According to r²SCAN, CuMg2AlTe4 in I-42m has an average electron effective mass of 0.18 m₀.
At the GGA-PBEsol level, ScGe$_2$SbSe$_5$ in Cm, no. 8 shows an average electron effective mass of 0.14 m₀.